Computed values

At the hybrid DFT (HSE06) level, ScInPbI6 (space group P312) shows a lowest zone-center optical phonon frequency (negative if imaginary) of 12.35 cm-1.